Computed values

| formula | space group | case | functional | calculated lowest direct bandgap [eV] |
|---|---|---|---|---|
| ordered Sn0.5Si0.5O2(010) surface | Cmmm, #65 | 9.7 Å film | HSE06@PBE | 3.248 |
| ordered InSe0.5S0.5 | Pmn21, #31 | - | HSE06@PBE | 1.940 |
| rubidium bromide | - | (001) film, about 10 Å thick, with Cs for the outermost Rb | HSE06 | 5.287 |
| Si3Ge2Sn(11-20) surface | P3m1, #156 | 4.0 Å film, hydrogen-capped | HSE03 | 2.580 |